First-principles data

formula & symmetry & system & theory & work function φ [eV] \\
\hline
Ni2PdPt(11-20) & R3m & 4.0 Å thick film & r²SCAN & 4.6 \\